Computed values

Formula & Symmetry & System & Theory & Density of states within about 0.4 eV of the Fermi level [states/eV per atom] \\
\hline
lanthanum bismuth oxide La2BiO2 & I4/mmm & B_O center, with 10% boron & LDA & 0.225 \\
lanthanum yttrium gallium selenide LaY4GaSe4 & Cm & - & N12 & 0.404 \\